Simulation summary

transition-state theory with Eckart tunneling on ωB97M-V//ωB97X-D3(BJ) predicts that the homogeneous gas reaction in which GaF₃ and SiH₂I₂ swap ligands to yield GaF₂I and SiH₂FI (remark: not checked against measurements; overstated, as the saddle lies below the reactants) has a log10 per-collision reaction probability (HPL, 100 °C) of -0.1, a log10 per-collision reaction probability (HPL, 200 °C) of -0.7, a log10 per-collision reaction probability (HPL, 300 °C) of -1.4 and a log10 per-collision reaction probability (HPL, 400 °C) of -1.9.
transition-state theory with Eckart tunneling on ωB97M-V//ωB97X-D3(BJ) gives the gas-phase reaction Si(CH3)2(N(CH3)2)2 + SiCl(OSiH3)3 → SiCl(CH3)2(N(CH3)2) + Si(OSiH3)3(N(CH3)2) (second reactant: a molecular model of a chloride; surface modeled: silica) (remark: not checked against measurements; part of the path wasn't followed, so the barrier may be higher) a log10 per-collision reaction probability (HPL, 100 °C) of -20.9, a log10 per-collision reaction probability (HPL, 200 °C) of -18.3, a log10 per-collision reaction probability (HPL, 300 °C) of -16.5 and a log10 per-collision reaction probability (HPL, 400 °C) of -15.2.
transition-state theory with Eckart tunneling on ωB97M-V//ωB97X-D3(BJ) gives the gas-phase conversion of RhClI₂ to RhI₃ via protonolysis by HI with release of HCl (remark: this method missed its lab check on rates; a ground state's spin is unsure; overstated, as the saddle lies below the reactants) a log10 per-collision reaction probability (HPL, 100 °C) of -0.5, a log10 per-collision reaction probability (HPL, 200 °C) of -1.2, a log10 per-collision reaction probability (HPL, 300 °C) of -1.7 and a log10 per-collision reaction probability (HPL, 400 °C) of -2.0.
transition-state theory with Eckart tunneling on ωB97M-V//ωB97X-D3(BJ) predicts that the gas-phase ligand exchange VOCl3 + SiH3N(CH3)2 → VO(N(CH3)2)Cl2 + SiH3Cl (remark: not checked against measurements) has a log10 per-collision reaction probability (HPL, 100 °C) of -10.0, a log10 per-collision reaction probability (HPL, 200 °C) of -9.4, a log10 per-collision reaction probability (HPL, 300 °C) of -8.9 and a log10 per-collision reaction probability (HPL, 400 °C) of -8.6.
transition-state theory with Eckart tunneling on ωB97M-V//ωB97X-D3(BJ) gives the abstraction reaction RhH(CO)₄ + NH₂ → Rh(CO)₄ + NH₃ in the gas phase (remark: not checked against measurements; overstated, as the saddle lies below the reactants) a log10 per-collision reaction probability (HPL, 100 °C) of -3.2, a log10 per-collision reaction probability (HPL, 200 °C) of -3.3, a log10 per-collision reaction probability (HPL, 300 °C) of -3.3 and a log10 per-collision reaction probability (HPL, 400 °C) of -3.3.
transition-state theory with Eckart tunneling on ωB97M-V//ωB97X-D3(BJ) predicts that the gas-phase protolysis Pt(CH3)2Cp(OH) + H2O → Pt(CH3)Cp(OH)2 + CH4 (remark: this method missed its lab check on rates; part of the path wasn't followed, so the barrier may be higher) has a log10 per-collision reaction probability (HPL, 100 °C) of -29.2, a log10 per-collision reaction probability (HPL, 200 °C) of -24.1, a log10 per-collision reaction probability (HPL, 300 °C) of -20.7 and a log10 per-collision reaction probability (HPL, 400 °C) of -18.3.
transition-state theory with Eckart tunneling on ωB97M-V//ωB97X-D3(BJ) gives the gas-phase oxidative addition of Si₂H₆ to Cu(acac) to form Cu(SiH₃)₂(acac) (acac: acetylacetonate) (remark: this method missed its lab check on rates; in ωB97M-V at 300 °C it's limited by collisions, so only an upper bound; overstated, as the saddle lies below the reactants; may be far slower at low pressure) a log10 per-collision reaction probability (HPL, 100 °C) of 0.0, a log10 per-collision reaction probability (HPL, 200 °C) of 0.0, a log10 per-collision reaction probability (HPL, 300 °C) of 0.0 and a log10 per-collision reaction probability (HPL, 400 °C) of -0.1.
transition-state theory with Eckart tunneling on ωB97M-V//ωB97X-D3(BJ) gives the gas-phase conversion of TiCl₃F to TiCl₂F₂ via protonolysis by HF with release of HCl (remark: this method missed its lab check on rates) a log10 per-collision reaction probability (HPL, 100 °C) of -8.0, a log10 per-collision reaction probability (HPL, 200 °C) of -7.2, a log10 per-collision reaction probability (HPL, 300 °C) of -6.6 and a log10 per-collision reaction probability (HPL, 400 °C) of -6.2.